Simulation summary

crystal; space group; system; functional; remark; result
Ge2Sn5Si; Cmm2; -; HSE06; -; "electronic DOS in a window of about ±0.4 eV centered on the Fermi energy 0.058 states/eV per atom; mixing energy relative to GeSi3 and GeSn3 in the Cmme structure 44.20 meV per atom"
InAuAgY; I-4m2; -; HSE06; -; "electronic DOS in a window of about ±0.4 eV centered on the Fermi energy 0.308 states/eV per atom; mixing energy relative to YAg2In and YAu2In in the Fm-3m structure -15.19 meV per atom"
W2AgCuAl8; P312; -; PBEsol; -; electronic DOS in a window of about ±0.4 eV centered on the Fermi energy 0.500 states/eV per atom
Pt3GeSe4Te4; Cm; -; r2SCAN-L; -; electronic DOS in a window of about ±0.4 eV centered on the Fermi energy 0.330 states/eV per atom
Nb3TaHf2N6; R32; -; PBEsol; -; "electronic DOS in a window of about ±0.4 eV centered on the Fermi energy 0.312 states/eV per atom; GH 192.4 GPa; E_Hill 480.9 GPa; C11 592.4 GPa; C12 198.8 GPa; C13 166.4 GPa"
HfSc2Mg; Cmmm; -; HISS+SOC; -; electronic DOS in a window of about ±0.4 eV centered on the Fermi energy 0.672 states/eV per atom
Sn2InMg9; P4/mmm; in the Mg9InGa2 lattice; r2SCAN+rVV10; -; electronic DOS in a window of about ±0.4 eV centered on the Fermi energy 0.346 states/eV per atom
Pt2TaS3TeSe2; Cm; -; HISS; -; electronic DOS in a window of about ±0.4 eV centered on the Fermi energy 0.273 states/eV per atom
V2CP2; C2/m; -; BEEF-vdW; -; electronic DOS in a window of about ±0.4 eV centered on the Fermi energy 0.458 states/eV per atom
Al2GaB6; R-3m; -; LDA; -; "electronic DOS in a window of about ±0.4 eV centered on the Fermi energy 0.127 states/eV per atom; largest normal-mode wavenumber at the simulation cell's Brillouin-zone center 962.1 cm^-1; mixing energy relative to AlB2 and GaB2 in the P6/mmm structure 14.97 meV per atom"
SnGeMo2O8; Imm2; -; SCAN; not the ground state; "electronic DOS in a window of about ±0.4 eV centered on the Fermi energy 0.149 states/eV per atom; spin polarization near the Fermi level 97.05 %; highest spin moment of any atom 1.860 Bohr magnetons"
Sn4Cu; Ccce; -; optB88-vdW; -; electronic DOS in a window of about ±0.4 eV centered on the Fermi energy 0.447 states/eV per atom
InCo3N; Pm-3m; -; HSE06; -; "electronic DOS in a window of about ±0.4 eV centered on the Fermi energy 0.264 states/eV per atom; spin polarization near the Fermi level -52.79 %; highest spin moment of any atom 1.152 Bohr magnetons"
Pd7InAu4; P-43m; -; HSE06; -; "electronic DOS in a window of about ±0.4 eV centered on the Fermi energy 0.464 states/eV per atom; largest normal-mode wavenumber at the simulation cell's Brillouin-zone center 185.7 cm^-1"
GaTi3C; Pm-3m; -; r2SCAN; -; "electronic DOS in a window of about ±0.4 eV centered on the Fermi energy 0.630 states/eV per atom; GH 103.6 GPa; E_Hill 256.6 GPa; C11 344.5 GPa; C12 72.96 GPa; C44 86.40 GPa"
CoFeB; Ima2; -; WC; -; "electronic DOS in a window of about ±0.4 eV centered on the Fermi energy 0.826 states/eV per atom; spin polarization near the Fermi level -34.11 %; highest spin moment of any atom 2.055 Bohr magnetons"
PbSnNb10; C2/m; -; HSE06; -; electronic DOS in a window of about ±0.4 eV centered on the Fermi energy 0.618 states/eV per atom
YGa; Cmcm; -; r2SCAN; -; electronic DOS in a window of about ±0.4 eV centered on the Fermi energy 0.668 states/eV per atom
In5Ga2As3Bi4; R3m; -; r2SCAN+SOC; -; electronic DOS in a window of about ±0.4 eV centered on the Fermi energy 0.107 states/eV per atom
AgRb2TeH; P4/mmm; -; r2SCAN+rVV10; -; electronic DOS in a window of about ±0.4 eV centered on the Fermi energy 0.208 states/eV per atom
Al2V2NbTa; Imm2; -; r2SCAN; -; "electronic DOS in a window of about ±0.4 eV centered on the Fermi energy 0.793 states/eV per atom; largest normal-mode wavenumber at the simulation cell's Brillouin-zone center 524.6 cm^-1; mixing energy relative to TaVAl and NbVAl in the Imma structure 1.690 meV per atom"
half-Heusler PtMgSb; -; -; r2SCAN; -; "electronic DOS in a window of about ±0.4 eV centered on the Fermi energy 0.408 states/eV per atom; largest normal-mode wavenumber at the simulation cell's Brillouin-zone center 246.9 cm^-1"
Bi6Ag3Pt2Ni; R-3; -; PBEsol; -; "electronic DOS in a window of about ±0.4 eV centered on the Fermi energy 0.390 states/eV per atom; GH 24.39 GPa; E_Hill 66.87 GPa; largest normal-mode wavenumber at the simulation cell's Brillouin-zone center 168.2 cm^-1; mixing energy relative to PtAgBi2 and NiAgBi2 in the P-3m1 structure 1.645 meV per atom; ν_VRH 0.371"
Nb5TaS6; P-31m; (0001) in-plane biaxial strain of +3%, no out-of-plane cell relaxation; LDA (VWN); -; electronic DOS in a window of about ±0.4 eV centered on the Fermi energy 0.668 states/eV per atom